At the r²SCAN on HSE06 geometries level, antisite gallium on the arsenic sublattice complexed with oxygen replacing arsenic in ZB GaAs (charge state 0, total spin 1/2, approximate point group C1) shows a net spin on all the As atoms of 0.39 electrons, a net spin on all the Ga atoms of 0.61 electrons and a net spin on all the O atoms of 0.00 electrons.